Simulation summary

We ran PBEsol on Ta3TiGe2Si6 (C2) (remark: doubtful: it includes the strain energy of another functional's geometry) and found that its mixing energy relative to Ti2GeSi3 and Ta2GeSi3 in the C2 structure is -8.585 meV/atom.